Computed values

Within DFT-HSE06, a C dangling bond (backed by three Si) near the interface of Al2O3 on 4H-SiC(0001) (1.0 Å into the 4H-SiC from interface 2, the C face, (000-1), of 4H-SiC against Al2O3, total charge 0, reaction: among the atoms of C• + H2, a step that breaks C-H and Al-H and forms C-H, Al-H and Al-H) (remark: one path at one site in one model; the dangling bond's spin starts on another atom; an end point may not be fully relaxed; the path dips below its start; this method missed its lab check) is found to have a ΔE_IS vs. DB⁰ + H₂(g) of 1.36 eV.

Within HISS, a germanium dangling bond back-bonded to three germanium atoms near the interface of SiO₂ with Ge(001) (1.1 Å into the Ge from interface 2, total charge 0, reaction: Ge• + H2 → Ge-H + H) (remark: one path at one site in one model; not checked against measurements) is found to have a ΔE_IS vs. DB⁰ + H₂(g) of -0.03 eV, a transition-state energy, E_TS, with the bare neutral dangling bond and H₂ in the gas phase as the energy zero of 1.37 eV, a final-state energy, E_FS, with the bare neutral dangling bond and H₂ in the gas phase as the energy zero of 1.32 eV and a reaction energy for infinitely separated reactants and products of 1.32 eV.

Within r2SCAN+rVV10, a Si dangling bond (backed by three Si, a centre of the Pb family) near the interface of SiO2 on Si(110) (0.8 Å into the Si from interface 2, total charge 0, reaction: Si• + H2 → Si-H + H) (remark: one path at one site in one model; the released atom ends up bonded, not free; the same calculation in HSE06 missed its lab check) is found to have a ΔE_IS vs. DB⁰ + H₂(g) of 0.05 eV, a transition-state energy, E_TS, with the bare neutral dangling bond and H₂ in the gas phase as the energy zero of 1.05 eV, a final-state energy, E_FS, with the bare neutral dangling bond and H₂ in the gas phase as the energy zero of 0.74 eV and a reaction energy for infinitely separated reactants and products of 1.31 eV.

a Ga dangling bond (backed by three N) near the interface of SiO2 on the polar faces of Al0.25Ga0.75N (0.6 Å into the Al0.25Ga0.75N from interface 1, the metal face, (0001), of Al0.25Ga0.75N against SiO2, total charge 0, reaction: Ga• + H2 → Ga-H + H) was studied in LC-ωPBE (remark: one path at one site in one model; the H2 is bound to the site; the released atom ends up bonded, not free; not checked against measurements), where its ΔE_IS vs. DB⁰ + H₂(g) equals -0.29 eV, its transition-state energy, E_TS, with the bare neutral dangling bond and H₂ in the gas phase as the energy zero equals 0.99 eV, its final-state energy, E_FS, with the bare neutral dangling bond and H₂ in the gas phase as the energy zero equals -0.25 eV and its reaction energy for infinitely separated reactants and products equals 1.02 eV.

an N dangling bond (backed by three Ga) near the interface of Al2O3 on Al0.25Ga0.75N(0001) (1.0 Å into the Al0.25Ga0.75N from interface 2, the N face, (000-1), of Al0.25Ga0.75N against Al2O3, total charge 0, reaction: N• + H2 → N-H + H) was studied in r2SCAN+rVV10 (remark: one path at one site in one model; the start was held apart, and is no minimum; not checked against measurements), where its ΔE_IS vs. DB⁰ + H₂(g) equals 0.38 eV.

a silicon dangling bond back-bonded to three silicon atoms near the interface of HfSiO₄ with Si(001) (0.5 Å into the Si from interface 2, the lower (001) face of Si against HfSiO4, total charge 0, reaction: Si• + H2 → Si-H + H) was studied in LC-ωPBE (remark: one path at one site in one model; the released atom ends up bonded, not free; an end point may not be fully relaxed; the same calculation in HSE06 missed its lab check), where its ΔE_IS vs. DB⁰ + H₂(g) equals 0.14 eV and its reaction energy for infinitely separated reactants and products equals 0.95 eV.

an N dangling bond (backed by three Ga) near the interface of Al2O3 on GaN(0001) (1.1 Å into the GaN from interface 2, the N face, (000-1), of GaN against Al2O3, total charge 0, reaction: among the atoms of N• + H2, a step that breaks N-H and forms N-H) was studied in HISS (remark: one path at one site in one model; the dangling bond's spin starts on another atom; not checked against measurements), where its ΔE_IS vs. DB⁰ + H₂(g) equals 0.25 eV, its final-state energy, E_FS, with the bare neutral dangling bond and H₂ in the gas phase as the energy zero equals 0.24 eV and its reaction energy for infinitely separated reactants and products equals -0.31 eV.

Within HISS, a Ge dangling bond (backed by two Ge and one O) near the interface of GeO2 on Ge(001) (0.9 Å into the Ge from interface 1, total charge 0, reaction: Ge• + H2 → Ge-H + H) (remark: one path at one site in one model; the released atom ends up bonded, not free; not checked against measurements) is found to have a ΔE_IS vs. DB⁰ + H₂(g) of 0.35 eV, a transition-state energy, E_TS, with the bare neutral dangling bond and H₂ in the gas phase as the energy zero of 1.65 eV and a reaction energy for infinitely separated reactants and products of 1.45 eV.